Al2Co2Ti (I4mm, #107)
functional: r2SCAN meta-GGA
electronic DOS in a window of about ±0.2 eV centered on the Fermi energy: 0.685 states/eV per atom